Simulation summary

PET-OMat-S (machine-learned potential) gives rhombohedral Mg₂BeCdS₄ in #160 a shear modulus (Hill average) of 19.87 GPa, a Young's modulus (Hill average) of 53.58 GPa, an elastic constant C11 of 82.95 GPa, an elastic constant C12 of 45.31 GPa, an elastic constant C13 of 39.35 GPa and an elastic constant C33 of 120.9 GPa.
PET-OMat-S (machine-learned potential) gives hexagonal Zr₃CoNi₂Al₃ in #189 a shear modulus (Hill average) of 54.65 GPa, a Young's modulus (Hill average) of 144.0 GPa, an elastic constant C11 of 200.6 GPa, an elastic constant C12 of 78.16 GPa, an elastic constant C13 of 117.0 GPa and an elastic constant C33 of 159.6 GPa.
Stillinger-Weber (force field) gives orthorhombic Hg₄Se₃Te in #38 a shear modulus (Hill average) of 17.22 GPa, a Young's modulus (Hill average) of 46.20 GPa, a highest zone-centre vibration of the computed cell of 211.4 cm⁻¹, a Poisson's ratio (Hill average) of 0.342, a longitudinal speed of sound in a polycrystal of 2.953 km/s and a transverse speed of sound in a polycrystal of 1.447 km/s.
MACE-MPA-0 (machine-learned potential) gives Ru2CoAl4 in R-3m a shear modulus (Hill average) of 64.13 GPa, a Young's modulus (Hill average) of 169.6 GPa, an elastic constant C11 of 263.2 GPa, an elastic constant C12 of 110.8 GPa, an elastic constant C13 of 98.05 GPa and an elastic constant C33 of 289.4 GPa.
PET-MAD-S 1.6 (machine-learned potential) gives monoclinic SrZnF₅ in #15 a shear modulus (Hill average) of 19.05 GPa, a Young's modulus (Hill average) of 51.61 GPa, a Poisson's ratio (Hill average) of 0.354, a longitudinal speed of sound in a polycrystal of 4.754 km/s, a transverse speed of sound in a polycrystal of 2.257 km/s and an elastic Debye temperature of 301.7 K.
PET-OMat-S (machine-learned potential) predicts that Hg2CdSeTe2 in Cm has a shear modulus (Hill average) of 13.88 GPa, a Young's modulus (Hill average) of 36.93 GPa, a Poisson's ratio (Hill average) of 0.330, a longitudinal speed of sound in a polycrystal of 2.844 km/s, a transverse speed of sound in a polycrystal of 1.431 km/s and an elastic Debye temperature of 146.6 K.
MACE-MPA-0 (machine-learned potential) predicts that monoclinic In₂GaAlP₃Bi in #8 has a shear modulus (Hill average) of 22.48 GPa, a Young's modulus (Hill average) of 60.16 GPa, a Poisson's ratio (Hill average) of 0.338, a longitudinal speed of sound in a polycrystal of 4.317 km/s, a transverse speed of sound in a polycrystal of 2.136 km/s and an elastic Debye temperature of 239.5 K.
PET-OMAD-S (machine-learned potential) gives monoclinic In₃AlAs₂SbP in #8 a shear modulus (Hill average) of 25.56 GPa, a Young's modulus (Hill average) of 66.49 GPa, a highest zone-centre vibration of the computed cell of 361.0 cm⁻¹, an energy of mixing from In3AlAs2Sb2 and In3AlAs2P2 in the Cmm2 structure of 13.56 meV/atom, a Poisson's ratio (Hill average) of 0.301 and a Vickers hardness (empirical estimate) of 3.860 GPa.
GGA-PBEsol gives MgAg2SiS4 in I-42m a shear modulus (Hill average) of 18.05 GPa, a Young's modulus (Hill average) of 49.75 GPa, an elastic constant C11 of 84.09 GPa, an elastic constant C12 of 61.39 GPa and an elastic constant C13 of 59.28 GPa.
Stillinger-Weber (force field) predicts that Cd2Hg2SSe3 in Pm has a shear modulus (Hill average) of 26.07 GPa, a Young's modulus (Hill average) of 67.59 GPa, a highest zone-centre vibration of the computed cell of 343.1 cm⁻¹, an energy of mixing from Cd4SSe3 and Hg4SSe3 in the Pm structure of 0.007 meV/atom, a Poisson's ratio (Hill average) of 0.296 and a longitudinal speed of sound in a polycrystal of 3.628 km/s.
GGA-PBEsol gives orthorhombic CsMgAgSe₂ in #67 a shear modulus (Hill average) of 9.76 GPa, a Young's modulus (Hill average) of 25.28 GPa, a highest zone-centre vibration of the computed cell of 336.2 cm⁻¹, a Poisson's ratio (Hill average) of 0.295, a longitudinal speed of sound in a polycrystal of 2.636 km/s and a transverse speed of sound in a polycrystal of 1.422 km/s.
PET-OMat-S (machine-learned potential) gives cubic MgLu₂Ag in #225 a shear modulus (Hill average) of 29.20 GPa, a Young's modulus (Hill average) of 74.43 GPa, an elastic constant C11 of 82.97 GPa, an elastic constant C12 of 41.12 GPa, an elastic constant C44 of 36.49 GPa and a Poisson's ratio (Hill average) of 0.275.